According to PBEsol, Sc$_\text{Zr}$ in Zr$_2$VFe$_3$ (R$\bar{3}$m, rhombohedral) (1 in 8) has a density of electronic states g(E) within roughly 0.4 eV on either side of the Fermi level of 0.997 states/eV per atom, a spin polarization around the Fermi energy of -20.50 %, a total spin magnetic moment of the cell of 7.443 Bohr magnetons and a largest local magnetic moment (spin contribution) of 0.982 Bohr magnetons. According to TASK, MnB (Cmcm) has a density of electronic states g(E) within roughly 0.4 eV on either side of the Fermi level of 0.351 states/eV per atom, a spin polarization around the Fermi energy of -0.67 % and a largest local magnetic moment (spin contribution) of 2.625 Bohr magnetons. According to LDA, Nb$_\text{Pt}$ in 1T-PtTe$_2$ (11.1% Nb) has a density of electronic states g(E) within roughly 0.4 eV on either side of the Fermi level of 0.416 states/eV per atom. According to r2SCAN+D3(BJ), Sc$_4$CN (P2/m, monoclinic) has a density of electronic states g(E) within roughly 0.4 eV on either side of the Fermi level of 0.675 states/eV per atom. At the vdW-DF-cx level, Ti2AlN (P63/mmc) shows a density of electronic states g(E) within roughly 0.4 eV on either side of the Fermi level of 0.445 states/eV per atom. At the rev-vdW-DF2 level, Bi substituting for Te (site 3 of 3) in Hf2Nb2S5Te3 (Pm) (1 in 6) (remark: doubtful: the average over energy may be far from the value at the Fermi level itself, and can even change the other way) shows a density of electronic states g(E) within roughly 0.4 eV on either side of the Fermi level of 0.500 states/eV per atom. According to SG4, neutral Mg$_\text{Ag}$ (5-fold site) in Ba$_2$MgAg$_3$Sn$_4$ (P$\bar{4}$m2, tetragonal) (30-atom cell) has a density of electronic states g(E) within roughly 0.4 eV on either side of the Fermi level of 0.426 states/eV per atom. According to PBEsol, Cl substituting for S in lautite (CuAsS) (Pnma) (1 in 8) has a density of electronic states g(E) within roughly 0.4 eV on either side of the Fermi level of 0.205 states/eV per atom. At the PBEsol level, In substituting for Ni in NiCr2O4 (I41/amd) (1 in 4) (remark: doubtful: the cells may be in different spin or electronic states, so their differences needn't come from the stated change) shows a density of electronic states g(E) within roughly 0.4 eV on either side of the Fermi level of 0.530 states/eV per atom, a spin polarization around the Fermi energy of 8.92 %, a total spin magnetic moment of the cell of 23.77 Bohr magnetons and a largest local magnetic moment (spin contribution) of 2.482 Bohr magnetons. At the WC level, neutral Pd$_\text{Rh}$ in LaRhPd$_2$Al$_4$ (R$\bar{3}$m, rhombohedral) (32-atom cell) shows a density of electronic states g(E) within roughly 0.4 eV on either side of the Fermi level of 0.496 states/eV per atom. At the r2SCAN level, Y$_\text{Au}$ in Au (1 in 27) shows a density of electronic states g(E) within roughly 0.4 eV on either side of the Fermi level of 0.314 states/eV per atom. According to r2SCAN+SOC, neutral Sc$_\text{i}$ in Sc$_2$ZrS$_3$ (P6$_3$/mmc, hexagonal) (36-atom cell) has a density of electronic states g(E) within roughly 0.4 eV on either side of the Fermi level of 0.490 states/eV per atom. At the TM level, Sb$_\text{P}$ (next to 3 Hf, 1 Sc and 2 Y) in YScHf$_2$P$_4$ (P2/m, monoclinic) (1 in 16) shows a density of electronic states g(E) within roughly 0.4 eV on either side of the Fermi level of 0.339 states/eV per atom. According to OFR2, Pd$_8$AuSn$_6$ (R$\bar{3}$, rhombohedral) has a density of electronic states g(E) within roughly 0.4 eV on either side of the Fermi level of 0.396 states/eV per atom. At the PBEsol level, CuCr5Se8 (I-4m2) shows a density of electronic states g(E) within roughly 0.4 eV on either side of the Fermi level of 0.301 states/eV per atom, a spin polarization around the Fermi energy of 91.57 % and a largest local magnetic moment (spin contribution) of 3.195 Bohr magnetons. According to r2SCAN+rVV10+SOC, Ni$_\text{Cu}$ in Sc$_4$ZrCu (P4/mmm, tetragonal) (1 in 4) has a density of electronic states g(E) within roughly 0.4 eV on either side of the Fermi level of 1.194 states/eV per atom. At the LDA level, a neutral Hf-on-Ta antisite in HfZrTaSi6 (P2) (36-atom cell) shows a density of electronic states g(E) within roughly 0.4 eV on either side of the Fermi level of 0.322 states/eV per atom. At the r2SCAN+SOC level, neutral V$_\text{N}$ (next to 3 Hf and 3 Zr) in Hf$_2$Zr$_2$N$_3$ (P$\bar{1}$, triclinic) (28-atom cell) shows a density of electronic states g(E) within roughly 0.4 eV on either side of the Fermi level of 0.391 states/eV per atom. At the rVV10 level, B$_\text{N}$ (next to 6 V) in NbVN$_2$ (P$\bar{6}$m2, hexagonal) (1 in 24) shows a density of electronic states g(E) within roughly 0.4 eV on either side of the Fermi level of 0.395 states/eV per atom. According to mBEEF, NpFe$_2$Si$_2$ (I4/mmm, tetragonal) (remark: doubtful) has a density of electronic states g(E) within roughly 0.4 eV on either side of the Fermi level of 1.062 states/eV per atom, a spin polarization around the Fermi energy of 56.58 % and a largest local magnetic moment (spin contribution) of 3.330 Bohr magnetons. At the SOGGA level, Cu$_2$Ag$_2$Al$_3$ (P1, triclinic) shows a density of electronic states g(E) within roughly 0.4 eV on either side of the Fermi level of 0.285 states/eV per atom and a mixing enthalpy with respect to R3 Ag$_4$Al$_3$ and R3 Cu$_4$Al$_3$ of 25.12 meV per atom. At the PBEsol+SOC level, Ta$_3$V$_3$Si$_2$Ge (P$\bar{6}$, hexagonal) shows a density of electronic states g(E) within roughly 0.4 eV on either side of the Fermi level of 0.827 states/eV per atom, a largest local magnetic moment (spin contribution) of 0.690 Bohr magnetons and a magnitude of the largest atomic orbital magnetic moment of 0.024 Bohr magnetons. At the HISS level, neutral V$_\text{C}$ in Ti$_3$TaC (C2/m, monoclinic) (30-atom cell) shows a density of electronic states g(E) within roughly 0.4 eV on either side of the Fermi level of 0.634 states/eV per atom. At the HISS level, neutral V$_\text{Sn}$ in La$_3$RhPt$_2$Sn$_3$ (P31m, trigonal) (27-atom cell) shows a density of electronic states g(E) within roughly 0.4 eV on either side of the Fermi level of 0.354 states/eV per atom.